{"compound": "Sr2Ca2Ag15", "space_group": "R-3m", "method": "r²SCAN", "states at the Fermi level per eV per atom of its element (Sr 4d)": 0.62, "states at the Fermi level per eV per atom of its element (Ca 3d)": 0.49, "states at the Fermi level per eV per atom of its element (Ag 4d)": 0.043}
{"compound": "ThRh", "space_group": "Cmcm", "method": "r²SCAN", "states at the Fermi level per eV per atom of its element (Th 6d)": 0.59, "states at the Fermi level per eV per atom of its element (Th 5f)": 0.17, "states at the Fermi level per eV per atom of its element (Rh 4d)": 0.15}
{"compound": "Ba2Cu3ZnGe4", "space_group": "P-4m2", "method": "r²SCAN", "states at the Fermi level per eV per atom of its element (Ba 5d)": 0.39, "states at the Fermi level per eV per atom of its element (Cu 3d)": 0.17, "states at the Fermi level per eV per atom of its element (Zn 3d)": 0.017, "states at the Fermi level per eV per atom of its element (Ge 4s)": 0.041, "states at the Fermi level per eV per atom of its element (Ge 4p)": 0.57}
{"compound": "CaYAuSe3", "space_group": "P21/m", "method": "r²SCAN", "states at the Fermi level per eV per atom of its element (Ca 3d)": 0.003, "states at the Fermi level per eV per atom of its element (Y 4d)": 0.002, "states at the Fermi level per eV per atom of its element (Au 5d)": 0.012, "states at the Fermi level per eV per atom of its element (Se 4p)": 0.011}
{"compound": "V8Pt", "space_group": "I4/mmm", "method": "r²SCAN", "states at the Fermi level per eV per atom of its element (V 3d)": 0.92, "states at the Fermi level per eV per atom of its element (Pt 5d)": 0.24}
{"compound": "Ni5ZnGa2", "space_group": "Cmmm", "method": "r²SCAN", "states at the Fermi level per eV per atom of its element (Ni 3d)": 0.32, "states at the Fermi level per eV per atom of its element (Zn 3d)": 0.005, "states at the Fermi level per eV per atom of its element (Ga 4s)": 0.068, "states at the Fermi level per eV per atom of its element (Ga 4p)": 0.11}
{"compound": "GdCuPb", "space_group": "P63/mmc", "method": "r²SCAN", "states at the Fermi level per eV per atom of its element (Gd 5d)": 0.37, "states at the Fermi level per eV per atom of its element (Gd 4f)": 0.019, "states at the Fermi level per eV per atom of its element (Cu 3d)": 0.053, "states at the Fermi level per eV per atom of its element (Pb 6s)": 0.006, "states at the Fermi level per eV per atom of its element (Pb 6p)": 0.12}
{"compound": "La2RhSe", "space_group": "R-3m", "method": "r2SCAN+rVV10", "states at the Fermi level per eV per atom of its element (La 5d)": 0.82, "states at the Fermi level per eV per atom of its element (La 4f)": 0.082, "states at the Fermi level per eV per atom of its element (Rh 4d)": 0.084, "states at the Fermi level per eV per atom of its element (Se 4p)": 0.15}
{"compound": "Au5Al2", "space_group": "C2/c", "method": "r²SCAN", "states at the Fermi level per eV per atom of its element (Au 5d)": 0.076, "states at the Fermi level per eV per atom of its element (Al 3p)": 0.35}
{"compound": "MgAu6Zn12", "space_group": "R-3", "method": "r²SCAN", "states at the Fermi level per eV per atom of its element (Au 5d)": 0.045, "states at the Fermi level per eV per atom of its element (Zn 3d)": 0.005}
{"compound": "SrMg2Zn2Si2", "space_group": "R-3m", "method": "r²SCAN", "states at the Fermi level per eV per atom of its element (Sr 4d)": 0.45, "states at the Fermi level per eV per atom of its element (Zn 3d)": 0.008, "states at the Fermi level per eV per atom of its element (Si 3p)": 0.13}
{"compound": "MoAl", "space_group": "P4/nmm", "method": "r²SCAN", "states at the Fermi level per eV per atom of its element (Mo 4d)": 0.55, "states at the Fermi level per eV per atom of its element (Al 3p)": 0.20}
{"compound": "VMnPd2", "space_group": "P4/mmm", "method": "r²SCAN", "states at the Fermi level per eV per atom of its element (V 3d)": 1.54, "states at the Fermi level per eV per atom of its element (Mn 3d)": 0.23, "states at the Fermi level per eV per atom of its element (Pd 4d)": 0.29}
{"compound": "Eu2AmMoO6", "space_group": "P-1", "method": "r2SCAN+U", "states at the Fermi level per eV per atom of its element (Eu 5d)": 0.051, "states at the Fermi level per eV per atom of its element (Eu 4f)": 2.77, "states at the Fermi level per eV per atom of its element (Am 6d)": 0.024, "states at the Fermi level per eV per atom of its element (Am 5f)": 0.97, "states at the Fermi level per eV per atom of its element (Mo 4d)": 0.25, "states at the Fermi level per eV per atom of its element (O 2p)": 0.088}
{"compound": "MgCo6P4", "space_group": "P-6m2", "method": "r²SCAN", "states at the Fermi level per eV per atom of its element (Co 3d)": 0.55, "states at the Fermi level per eV per atom of its element (P 3p)": 0.18}
{"compound": "LaPtIn3", "space_group": "I4mm", "method": "r²SCAN", "states at the Fermi level per eV per atom of its element (La 5d)": 0.76, "states at the Fermi level per eV per atom of its element (La 4f)": 0.11, "states at the Fermi level per eV per atom of its element (Pt 5d)": 0.24, "states at the Fermi level per eV per atom of its element (In 5s)": 0.050, "states at the Fermi level per eV per atom of its element (In 5p)": 0.32}
{"compound": "USnTe", "space_group": "P4/nmm", "method": "r2SCAN+rVV10", "states at the Fermi level per eV per atom of its element (U 6d)": 0.17, "states at the Fermi level per eV per atom of its element (U 5f)": 2.19, "states at the Fermi level per eV per atom of its element (Sn 5s)": 0.020, "states at the Fermi level per eV per atom of its element (Sn 5p)": 0.26, "states at the Fermi level per eV per atom of its element (Te 5s)": 0.004, "states at the Fermi level per eV per atom of its element (Te 5p)": 0.16}
{"compound": "Dy2FeC4", "space_group": "Ibam", "method": "r²SCAN", "states at the Fermi level per eV per atom of its element (Dy 5d)": 0.030, "states at the Fermi level per eV per atom of its element (Fe 3d)": 0.096, "states at the Fermi level per eV per atom of its element (C 2p)": 0.019}
{"compound": "Cu15Zn4Si", "space_group": "P4/mmm", "method": "r²SCAN", "states at the Fermi level per eV per atom of its element (Cu 3d)": 0.10, "states at the Fermi level per eV per atom of its element (Zn 3d)": 0.007, "states at the Fermi level per eV per atom of its element (Si 3p)": 0.51}
{"compound": "Y2IrAuAl4", "space_group": "Amm2", "method": "r²SCAN", "states at the Fermi level per eV per atom of its element (Y 4d)": 0.56, "states at the Fermi level per eV per atom of its element (Ir 5d)": 0.31, "states at the Fermi level per eV per atom of its element (Au 5d)": 0.055, "states at the Fermi level per eV per atom of its element (Al 3p)": 0.24}
{"compound": "Fe5Co3", "space_group": "P4/mmm", "method": "r²SCAN", "states at the Fermi level per eV per atom of its element (Fe 3d)": 0.23, "states at the Fermi level per eV per atom of its element (Co 3d)": 0.16}
{"compound": "Ho2Cr2C3", "space_group": "C2/m", "method": "r²SCAN", "states at the Fermi level per eV per atom of its element (Ho 5d)": 0.28, "states at the Fermi level per eV per atom of its element (Cr 3d)": 0.89, "states at the Fermi level per eV per atom of its element (C 2p)": 0.081}
{"compound": "MgRh6Ga5", "space_group": "Immm", "method": "r²SCAN", "states at the Fermi level per eV per atom of its element (Rh 4d)": 0.19, "states at the Fermi level per eV per atom of its element (Ga 4s)": 0.010, "states at the Fermi level per eV per atom of its element (Ga 4p)": 0.089}
{"compound": "Ce8TaS17", "space_group": "C2/m", "method": "r²SCAN", "states at the Fermi level per eV per atom of its element (Ce 5d)": 0.037, "states at the Fermi level per eV per atom of its element (Ce 4f)": 2.77, "states at the Fermi level per eV per atom of its element (Ta 5d)": 0.090, "states at the Fermi level per eV per atom of its element (S 3p)": 0.058}
{"compound": "Pt3InSb2", "space_group": "Cmcm", "method": "r²SCAN", "states at the Fermi level per eV per atom of its element (Pt 5d)": 0.26, "states at the Fermi level per eV per atom of its element (In 5s)": 0.067, "states at the Fermi level per eV per atom of its element (In 5p)": 0.29, "states at the Fermi level per eV per atom of its element (Sb 5s)": 0.081, "states at the Fermi level per eV per atom of its element (Sb 5p)": 0.38}
{"compound": "Ca2NiZn4Ga3", "space_group": "P-4m2", "method": "r²SCAN", "states at the Fermi level per eV per atom of its element (Ca 3d)": 0.45, "states at the Fermi level per eV per atom of its element (Ni 3d)": 0.75, "states at the Fermi level per eV per atom of its element (Zn 3d)": 0.014, "states at the Fermi level per eV per atom of its element (Ga 4s)": 0.039, "states at the Fermi level per eV per atom of its element (Ga 4p)": 0.53}
{"compound": "Ca8IrPd2", "space_group": "C2/m", "method": "r²SCAN", "states at the Fermi level per eV per atom of its element (Ca 3d)": 0.44, "states at the Fermi level per eV per atom of its element (Ir 5d)": 0.18, "states at the Fermi level per eV per atom of its element (Pd 4d)": 0.093}
{"compound": "VMnPd3", "space_group": "C2/c", "method": "r²SCAN", "states at the Fermi level per eV per atom of its element (V 3d)": 1.31, "states at the Fermi level per eV per atom of its element (Mn 3d)": 0.24, "states at the Fermi level per eV per atom of its element (Pd 4d)": 0.25}
{"compound": "Pd2CuGa", "space_group": "Fm-3m", "method": "r²SCAN", "states at the Fermi level per eV per atom of its element (Pd 4d)": 0.32, "states at the Fermi level per eV per atom of its element (Cu 3d)": 0.11, "states at the Fermi level per eV per atom of its element (Ga 4s)": 0.065, "states at the Fermi level per eV per atom of its element (Ga 4p)": 0.52}
{"compound": "V2Ru5As", "space_group": "Pbam", "method": "r²SCAN", "states at the Fermi level per eV per atom of its element (V 3d)": 0.35, "states at the Fermi level per eV per atom of its element (Ru 4d)": 0.41, "states at the Fermi level per eV per atom of its element (As 4s)": 0.023, "states at the Fermi level per eV per atom of its element (As 4p)": 0.037}
{"compound": "K2TlTe2", "space_group": "Ibam", "method": "r2SCAN+rVV10", "states at the Fermi level per eV per atom of its element (Tl 6s)": 0.48, "states at the Fermi level per eV per atom of its element (Tl 6p)": 0.019, "states at the Fermi level per eV per atom of its element (Te 5s)": 0.004, "states at the Fermi level per eV per atom of its element (Te 5p)": 0.58}
{"compound": "IrCu4Zn3", "space_group": "Immm", "method": "r²SCAN", "states at the Fermi level per eV per atom of its element (Ir 5d)": 0.54, "states at the Fermi level per eV per atom of its element (Cu 3d)": 0.077, "states at the Fermi level per eV per atom of its element (Zn 3d)": 0.009}